Simulation summary

Q: What does r2SCAN+U+rVV10 give for the potassium thallium chromium chloride K2TlCrCl8 [P2/m, #10]?
A: The net magnetization is 0.25 μ_B/atom.

Q: What does r2SCAN+U+rVV10 give for FeSnF6·6H2O [R-3]?
A: The net magnetization is 0.15 μ_B/atom.

Task: estimate the r2SCAN+rVV10 result for the neptunium telluride NpTe3 [Cmcm, #63].
Answer: net magnetization 0.00 μ_B/atom

Task: estimate the r2SCAN+rVV10 result for the radium silver americium telluride RaAgAmTe3 [Cmcm, #63].
Answer: net magnetization 0.00 μ_B/atom

Q: What does DFT (r2SCAN) give for intermetallic MoCoNi2 [I-4m2, #119]?
A: The net magnetization is 0.00 μ_B/atom.

Q: What does DFT (r2SCAN) give for the yttrium zinc sulfide Y8Zn2S [C2/m, #12]?
A: The net magnetization is 0.00 μ_B/atom.

Q: What does r2SCAN+rVV10 give for intermetallic Zr5Bi4 [I4/m, #87]?
A: The net magnetization is 0.30 μ_B/atom.

Task: estimate the r2SCAN+rVV10 result for the rubidium actinium uranium telluride Rb3Ac3UTe8 [R-3m, #166].
Answer: net magnetization 0.13 μ_B/atom

Q: What does DFT (r2SCAN) give for intermetallic Y2VRu3 [P6_3/mmc, #194]?
A: The net magnetization is 0.00 μ_B/atom.

Q: What does DFT (r2SCAN) give for BaMg2IrGe [P4/mmm]?
A: The net magnetization is 0.10 μ_B/atom.

Task: estimate the DFT (r2SCAN) result for Fe2 P3 Se1 [Pm, #6].
Answer: net magnetization 0.04 μ_B/atom

Q: What does DFT (r2SCAN) give for Y8Al [I4/mmm]?
A: The net magnetization is 0.00 μ_B/atom.